With r²SCAN ΔSCF, we obtain for a Ta atom (bonded to 6 N at 2.15 to 2.29 Å; 2.0 Å into the electrode from the electrode's outer plane) in a stack of TaN(001)/amorphous Al2O3/TaN(001) (remark: atoms' shifts narrowly missed their lab check; one small model of the interface; the stack has a lower, rebuilt form) an offset of the solid's Fermi-referenced Ta 4f binding energy from the vacuum-referenced Ta 4f ionization energy of gaseous TaF5 of -12.13 eV and a Ta 4f BE shift vs. the electrode-interior average of -0.36 eV.